Computed values

GGA-PBE gives a (010)-oriented ZrPtSi2 surface (space group Pmc2_1, orthorhombic) (6.9 Å film) a density of states within about 0.2 eV of the Fermi level of 0.696 states/eV per atom. r²SCAN predicts that a (11-20)-oriented VMoN2 surface (space group P-6m2, hexagonal) (6.9 Å film) has a density of states within about 0.2 eV of the Fermi level of 0.543 states/eV per atom. GGA-PBEsol predicts that a (001)-oriented CrB-type vanadium monoboride surface (space group Cmcm, orthorhombic) (8.9 Å film) has a density of states within about 0.2 eV of the Fermi level of 0.465 states/eV per atom. GGA-PBEsol gives B2 TiFe a density of states within about 0.2 eV of the Fermi level of 0.291 states/eV per atom and a mean Fermi velocity of 4.695 10⁵ m/s. GGA-PBE predicts that the (111) face of Cs2IrCl6 (cesium hexachloroiridate) (space group Fm-3m, cubic) (11.7 Å film) has a density of states within about 0.2 eV of the Fermi level of 0.768 states/eV per atom, a spin polarisation near the Fermi level of -87.04 % and a largest spin moment on one atom of 0.559 μB. GGA-PBE predicts that the (010) surface of PtPdGeSi (space group P21/m) (7.2 Å film) has a density of states within about 0.2 eV of the Fermi level of 0.445 states/eV per atom. GGA-PBE predicts that the (100) face of InSb (indium(III) antimonide) (space group Imm2, orthorhombic) (16.8 Å film) (remark: doubtful) has a density of states within about 0.2 eV of the Fermi level of 0.392 states/eV per atom. r²SCAN+rVV10 gives the (11-20) face of NiAl3 (nickel trialuminide) (space group R-3m, rhombohedral) (8.6 Å film) a density of states within about 0.2 eV of the Fermi level of 0.424 states/eV per atom. rev-vdW-DF2 predicts that HfSnSe4 (space group P2/m, monoclinic) has a density of states within about 0.2 eV of the Fermi level of 0.280 states/eV per atom. WC predicts that a (100)-oriented TiTaSi2 surface (space group Immm, orthorhombic) (5.4 Å film) (remark: doubtful) has a density of states within about 0.2 eV of the Fermi level of 0.836 states/eV per atom. GGA-PBEsol gives a (11-20)-oriented TaNbC2 surface (space group R-3m, rhombohedral) (6.3 Å film) a density of states within about 0.2 eV of the Fermi level of 0.414 states/eV per atom. GGA-PBEsol gives a sheet of GeSSe (space group P2/m) (1 layer) a density of states within about 0.2 eV of the Fermi level of 0.166 states/eV per atom. GGA-PBEsol predicts that the (110) face of Ni2Si (dinickel silicide) (space group Fm-3m, cubic) (16.9 Å film) has a density of states within about 0.2 eV of the Fermi level of 0.577 states/eV per atom. PBE+D3(BJ) predicts that ZrSe3 (zirconium triselenide) (space group P2_1/m, monoclinic) has a density of states within about 0.2 eV of the Fermi level of 0.102 states/eV per atom. LDA predicts that a film with its surfaces parallel to the (110) planes of AuCu (about 10 Å thick, with Ni for the outermost Au) (remark: doubtful) has a density of states within about 0.2 eV of the Fermi level of 0.477 states/eV per atom. MS2 predicts that a (0001)-oriented hcp aluminum surface (space group P6_3/mmc, hexagonal) (11.7 Å film) (remark: doubtful) has a density of states within about 0.2 eV of the Fermi level of 0.408 states/eV per atom.